Task: estimate the r2SCAN meta-GGA result for niobium nitride (NbN) in P$\bar{6}$2m (spin-orbit: if heavy).
Answer: minimum over directions of the phonon-limited resistivity ρ at 300 K (r2SCAN, with SOC correction if any) 13.53 μΩ cm, resistivity along the most resistive direction divided by that along the least resistive (r²SCAN, any spin-orbit correction included) 1.14, phonon-limited resistivity at 77 K from the Ziman formula (r2SCAN, including any spin-orbit correction) 0.93 μΩ cm, temperature coefficient of the phonon-limited resistivity at 300 K (r2SCAN, with any spin-orbit correction) 0.462 % per K, r2SCAN Drude scattering time τ of electrons at 300 K, including any SOC correction 37.2 fs and plasma energy ħω_p calculated with r2SCAN, including any SOC shift 3.05 eV

Q: What does r2SCAN meta-GGA give for Sr$_{9}$HO$_{8}$ in I4/mmm (spin-orbit: if heavy)?
A: The minimum over directions of the phonon-limited resistivity ρ at 300 K (r2SCAN, with SOC correction if any) is 57.24 μΩ cm, the resistivity along the most resistive direction divided by that along the least resistive (r²SCAN, any spin-orbit correction included) is 1.18, the phonon-limited resistivity at 77 K from the Ziman formula (r2SCAN, including any spin-orbit correction) is 6.51 μΩ cm, the temperature coefficient of resistivity (TCR) due to electron-phonon scattering at 300 K is 0.402 % per K, the r2SCAN Drude scattering time τ of electrons at 300 K, including any SOC correction is 18.9 fs and the plasma energy ħω_p calculated with r2SCAN, including any SOC shift is 2.02 eV.

Q: What does r2SCAN meta-GGA give for Y$_{4}$As$_{3}$Se in Pm$\bar{3}$m (spin-orbit: if heavy)?
A: The minimum over directions of the phonon-limited resistivity ρ at 300 K (r2SCAN, with SOC correction if any) is 19.09 μΩ cm, the resistivity along the most resistive direction divided by that along the least resistive (r²SCAN, any spin-orbit correction included) is 1.00, the phonon-limited electrical resistivity at 77 K from the Ziman formula is 2.61 μΩ cm, the temperature coefficient of the phonon-limited resistivity at 300 K (r2SCAN, with any spin-orbit correction) is 0.367 % per K, the r2SCAN Drude scattering time τ of electrons at 300 K, including any SOC correction is 18.6 fs and the plasma energy ħω_p calculated with r2SCAN, including any SOC shift is 3.71 eV.

Task: estimate the r2SCAN meta-GGA result for Na$_{4}$Ag$_{2}$O in I4/mmm (spin-orbit: if heavy).
Answer: minimum over directions of the phonon-limited resistivity ρ at 300 K (r2SCAN, with SOC correction if any) 8.46 μΩ cm, resistivity along the most resistive direction divided by that along the least resistive (r²SCAN, any spin-orbit correction included) 9.03, phonon-limited resistivity at 77 K from the Ziman formula (r2SCAN, including any spin-orbit correction) 2.16 μΩ cm, temperature coefficient of the phonon-limited resistivity at 300 K (r2SCAN, with any spin-orbit correction) 0.358 % per K, electron mean free time in the Drude model at 300 K 31.8 fs and r2SCAN plasma frequency 3.58 eV

Task: estimate the r2SCAN meta-GGA result for Sc$_{4}$BS$_{3}$ in I4/mmm (spin-orbit: if heavy).
Answer: minimum over directions of the phonon-limited resistivity ρ at 300 K (r2SCAN, with SOC correction if any) 22.53 μΩ cm, resistivity along the most resistive direction divided by that along the least resistive (r²SCAN, any spin-orbit correction included) 1.26, phonon-limited resistivity at 77 K from the Ziman formula (r2SCAN, including any spin-orbit correction) 2.15 μΩ cm, temperature coefficient of the phonon-limited resistivity at 300 K (r2SCAN, with any spin-orbit correction) 0.413 % per K, r2SCAN Drude scattering time τ of electrons at 300 K, including any SOC correction 16.3 fs and r2SCAN plasma frequency 3.52 eV

Task: estimate the r2SCAN meta-GGA result for VMo7 in P4/mmm.
Answer: minimum over directions of the phonon-limited resistivity ρ at 300 K (r2SCAN, with SOC correction if any) 6.32 μΩ cm

Q: What does r2SCAN meta-GGA give for Ti$_{3}$B$_{4}$C in R$\bar{3}$m (spin-orbit: if heavy)?
A: The minimum over directions of the phonon-limited resistivity ρ at 300 K (r2SCAN, with SOC correction if any) is 6.53 μΩ cm, the resistivity along the most resistive direction divided by that along the least resistive (r²SCAN, any spin-orbit correction included) is 1.09, the phonon-limited resistivity at 77 K from the Ziman formula (r2SCAN, including any spin-orbit correction) is 0.17 μΩ cm, the temperature coefficient of the phonon-limited resistivity at 300 K (r2SCAN, with any spin-orbit correction) is 0.556 % per K, the r2SCAN Drude scattering time τ of electrons at 300 K, including any SOC correction is 52.8 fs and the plasma energy ħω_p calculated with r2SCAN, including any SOC shift is 3.71 eV.

Task: estimate the r2SCAN meta-GGA result for Be$_{16}$BC$_{7}$ in Fm$\bar{3}$m (spin-orbit: if heavy).
Answer: minimum over directions of the phonon-limited resistivity ρ at 300 K (r2SCAN, with SOC correction if any) 13.41 μΩ cm, resistivity along the most resistive direction divided by that along the least resistive (r²SCAN, any spin-orbit correction included) 1.00, phonon-limited resistivity at 77 K from the Ziman formula (r2SCAN, including any spin-orbit correction) 0.13 μΩ cm, temperature coefficient of resistivity (TCR) due to electron-phonon scattering at 300 K 0.705 % per K, r2SCAN Drude scattering time τ of electrons at 300 K, including any SOC correction 26.9 fs and plasma energy ħω_p calculated with r2SCAN, including any SOC shift 3.68 eV

Q: What does r2SCAN meta-GGA give for TiZrMgB₆ in P6mm (spin-orbit: if heavy)?
A: The minimum over directions of the phonon-limited resistivity ρ at 300 K (r2SCAN, with SOC correction if any) is 5.71 μΩ cm, the resistivity along the most resistive direction divided by that along the least resistive (r²SCAN, any spin-orbit correction included) is 1.50, the phonon-limited resistivity at 77 K from the Ziman formula (r2SCAN, including any spin-orbit correction) is 0.21 μΩ cm, the temperature coefficient of the phonon-limited resistivity at 300 K (r2SCAN, with any spin-orbit correction) is 0.566 % per K, the r2SCAN Drude scattering time τ of electrons at 300 K, including any SOC correction is 51.2 fs and the plasma energy ħω_p calculated with r2SCAN, including any SOC shift is 3.86 eV.

Task: estimate the r2SCAN meta-GGA result for Zr$_{2}$MoN$_{2}$ in P4/nmm (spin-orbit: if heavy).
Answer: minimum over directions of the phonon-limited resistivity ρ at 300 K (r2SCAN, with SOC correction if any) 10.13 μΩ cm, resistivity along the most resistive direction divided by that along the least resistive (r²SCAN, any spin-orbit correction included) 10.90, phonon-limited resistivity at 77 K from the Ziman formula (r2SCAN, including any spin-orbit correction) 1.20 μΩ cm, temperature coefficient of the phonon-limited resistivity at 300 K (r2SCAN, with any spin-orbit correction) 0.432 % per K, r2SCAN Drude scattering time τ of electrons at 300 K, including any SOC correction 11.9 fs and plasma energy ħω_p calculated with r2SCAN, including any SOC shift 5.32 eV

Task: estimate the r2SCAN meta-GGA result for Sc$_{3}$TiB$_{8}$ in P6/mmm (spin-orbit: if heavy).
Answer: minimum over directions of the phonon-limited resistivity ρ at 300 K (r2SCAN, with SOC correction if any) 10.44 μΩ cm, resistivity along the most resistive direction divided by that along the least resistive (r²SCAN, any spin-orbit correction included) 1.07, phonon-limited resistivity at 77 K from the Ziman formula (r2SCAN, including any spin-orbit correction) 0.28 μΩ cm, temperature coefficient of resistivity (TCR) due to electron-phonon scattering at 300 K 0.568 % per K, r2SCAN Drude scattering time τ of electrons at 300 K, including any SOC correction 22.9 fs and plasma energy ħω_p calculated with r2SCAN, including any SOC shift 4.43 eV

Q: What does r2SCAN meta-GGA give for Sc$_{2}$B$_{2}$N in R$\bar{3}$m (spin-orbit: if heavy)?
A: The minimum over directions of the phonon-limited resistivity ρ at 300 K (r2SCAN, with SOC correction if any) is 15.48 μΩ cm, the resistivity along the most resistive direction divided by that along the least resistive (r²SCAN, any spin-orbit correction included) is 1.51, the phonon-limited resistivity at 77 K from the Ziman formula (r2SCAN, including any spin-orbit correction) is 0.50 μΩ cm, the temperature coefficient of resistivity (TCR) due to electron-phonon scattering at 300 K is 0.537 % per K, the r2SCAN Drude scattering time τ of electrons at 300 K, including any SOC correction is 18.9 fs and the plasma energy ħω_p calculated with r2SCAN, including any SOC shift is 3.85 eV.

Q: What does r2SCAN meta-GGA give for Zr$_{3}$O$_{2}$ in R$\bar{3}$c?
A: The minimum over directions of the phonon-limited resistivity ρ at 300 K (r2SCAN, with SOC correction if any) is 56.12 μΩ cm.

Task: estimate the r2SCAN meta-GGA result for L12 ScGa$_{3}$ (spin-orbit: if heavy).
Answer: minimum over directions of the phonon-limited resistivity ρ at 300 K (r2SCAN, with SOC correction if any) 12.63 μΩ cm, resistivity along the most resistive direction divided by that along the least resistive (r²SCAN, any spin-orbit correction included) 1.00, phonon-limited electrical resistivity at 77 K from the Ziman formula 1.93 μΩ cm, temperature coefficient of the phonon-limited resistivity at 300 K (r2SCAN, with any spin-orbit correction) 0.364 % per K, r2SCAN Drude scattering time τ of electrons at 300 K, including any SOC correction 7.6 fs and plasma energy ħω_p calculated with r2SCAN, including any SOC shift 7.13 eV

Task: estimate the r2SCAN meta-GGA result for BaZn$_{13}$ in Fm$\bar{3}$c.
Answer: minimum over directions of the phonon-limited resistivity ρ at 300 K (r2SCAN, with SOC correction if any) 20.43 μΩ cm

Task: estimate the r2SCAN meta-GGA result for ScTiN$_{2}$ in I4$_{1}$/amd (spin-orbit: if heavy).
Answer: minimum over directions of the phonon-limited resistivity ρ at 300 K (r2SCAN, with SOC correction if any) 21.45 μΩ cm, resistivity along the most resistive direction divided by that along the least resistive (r²SCAN, any spin-orbit correction included) 1.30, phonon-limited resistivity at 77 K from the Ziman formula (r2SCAN, including any spin-orbit correction) 1.56 μΩ cm, temperature coefficient of the phonon-limited resistivity at 300 K (r2SCAN, with any spin-orbit correction) 0.453 % per K, r2SCAN Drude scattering time τ of electrons at 300 K, including any SOC correction 7.0 fs and plasma energy ħω_p calculated with r2SCAN, including any SOC shift 5.48 eV

Task: estimate the r2SCAN meta-GGA result for Sc$_{3}$ZrN$_{4}$ in R$\bar{3}$m.
Answer: minimum over directions of the phonon-limited resistivity ρ at 300 K (r2SCAN, with SOC correction if any) 18.13 μΩ cm

Task: estimate the r2SCAN meta-GGA result for Mg$_{3}$Rh$_{4}$Al in Im$\bar{3}$m (spin-orbit: if heavy).
Answer: minimum over directions of the phonon-limited resistivity ρ at 300 K (r2SCAN, with SOC correction if any) 4.10 μΩ cm, resistivity along the most resistive direction divided by that along the least resistive (r²SCAN, any spin-orbit correction included) 1.00, phonon-limited resistivity at 77 K from the Ziman formula (r2SCAN, including any spin-orbit correction) 0.61 μΩ cm, temperature coefficient of the phonon-limited resistivity at 300 K (r2SCAN, with any spin-orbit correction) 0.369 % per K, r2SCAN Drude scattering time τ of electrons at 300 K, including any SOC correction 29.9 fs and plasma energy ħω_p calculated with r2SCAN, including any SOC shift 6.32 eV

Q: What does r2SCAN meta-GGA give for Ca2Pd3Zn in R-3m (spin-orbit: if heavy)?
A: The minimum over directions of the phonon-limited resistivity ρ at 300 K (r2SCAN, with SOC correction if any) is 7.46 μΩ cm, the resistivity along the most resistive direction divided by that along the least resistive (r²SCAN, any spin-orbit correction included) is 1.67, the phonon-limited resistivity at 77 K from the Ziman formula (r2SCAN, including any spin-orbit correction) is 1.85 μΩ cm, the temperature coefficient of the phonon-limited resistivity at 300 K (r2SCAN, with any spin-orbit correction) is 0.352 % per K, the electron mean free time in the Drude model at 300 K is 25.2 fs and the r2SCAN plasma frequency is 4.36 eV.

Q: What does r2SCAN meta-GGA give for ScRh$_{2}$In in Fm$\bar{3}$m (spin-orbit: if heavy)?
A: The minimum over directions of the phonon-limited resistivity ρ at 300 K (r2SCAN, with SOC correction if any) is 8.64 μΩ cm, the resistivity along the most resistive direction divided by that along the least resistive (r²SCAN, any spin-orbit correction included) is 1.00, the phonon-limited resistivity at 77 K from the Ziman formula (r2SCAN, including any spin-orbit correction) is 1.29 μΩ cm, the temperature coefficient of the phonon-limited resistivity at 300 K (r2SCAN, with any spin-orbit correction) is 0.365 % per K, the r2SCAN Drude scattering time τ of electrons at 300 K, including any SOC correction is 57.6 fs and the r2SCAN plasma frequency is 3.14 eV.

Task: estimate the r2SCAN meta-GGA result for CaCu$_{2}$Al in R$\bar{3}$m.
Answer: minimum over directions of the phonon-limited resistivity ρ at 300 K (r2SCAN, with SOC correction if any) 18.55 μΩ cm

Task: estimate the r2SCAN meta-GGA result for ordered Zr$_{0.2}$Ti$_{0.8}$C in I4/m (spin-orbit: if heavy).
Answer: minimum over directions of the phonon-limited resistivity ρ at 300 K (r2SCAN, with SOC correction if any) 16.17 μΩ cm, resistivity along the most resistive direction divided by that along the least resistive (r²SCAN, any spin-orbit correction included) 1.05, phonon-limited resistivity at 77 K from the Ziman formula (r2SCAN, including any spin-orbit correction) 0.66 μΩ cm, temperature coefficient of resistivity (TCR) due to electron-phonon scattering at 300 K 0.521 % per K, r2SCAN Drude scattering time τ of electrons at 300 K, including any SOC correction 23.4 fs and plasma energy ħω_p calculated with r2SCAN, including any SOC shift 3.56 eV

Q: What does r2SCAN meta-GGA give for Mg$_{4}$PdCu in I422 (spin-orbit: if heavy)?
A: The minimum over directions of the phonon-limited resistivity ρ at 300 K (r2SCAN, with SOC correction if any) is 5.69 μΩ cm, the resistivity along the most resistive direction divided by that along the least resistive (r²SCAN, any spin-orbit correction included) is 1.33, the phonon-limited resistivity at 77 K from the Ziman formula (r2SCAN, including any spin-orbit correction) is 0.96 μΩ cm, the temperature coefficient of the phonon-limited resistivity at 300 K (r2SCAN, with any spin-orbit correction) is 0.365 % per K, the electron mean free time in the Drude model at 300 K is 17.4 fs and the r2SCAN plasma frequency is 6.73 eV.

Task: estimate the r2SCAN meta-GGA result for AlB2-type niobium diboride (spin-orbit: if heavy).
Answer: minimum over directions of the phonon-limited resistivity ρ at 300 K (r2SCAN, with SOC correction if any) 9.86 μΩ cm, resistivity along the most resistive direction divided by that along the least resistive (r²SCAN, any spin-orbit correction included) 1.01, phonon-limited electrical resistivity at 77 K from the Ziman formula 0.95 μΩ cm, temperature coefficient of the phonon-limited resistivity at 300 K (r2SCAN, with any spin-orbit correction) 0.437 % per K, r2SCAN Drude scattering time τ of electrons at 300 K, including any SOC correction 6.6 fs and plasma energy ħω_p calculated with r2SCAN, including any SOC shift 8.66 eV